{"compound": "Au3Ag6In2", "system": "film with its surfaces parallel to the (001) planes, ca. 10 Å thick, in the ordered crystal's own setting, outermost Ag sites occupied by Co", "method": "PBEsol", "net magnetization [Bohr magnetons per atom]": 0.26}
{"compound": "YHfP2", "space_group": "R-3m", "method": "HSE06", "remark": "doubtful: it includes the strain energy of another functional's geometry", "formation energy per atom [eV atom⁻¹]": -1.64}
{"compound": "Nb2Sn3", "space_group": "Cmce", "system": "(001) face, 14.2-Å-thick slab", "method": "PBEsol", "surface energy per unit area [J/m²]": 1.56}
{"compound": "Mg6ZnIn2", "space_group": "P-62m", "system": "neutral In vacancy, 27-atom supercell, elemental reference states", "method": "HSE06", "remark": "doubtful: it includes the strain energy of another functional's geometry", "E_form [eV]": 1.07}